Computed values

compound; space group; theory; birefringence value (Δn) at λ = 589 nm; RI at 589 nm; computed optical absorption edge minus bandgap [eV]
Ra3B2Se6; R-3c; an independent-particle absorption spectrum (r²SCAN+rVV10, shifted to HSE06's gap); 0.402; 2.30; 0.19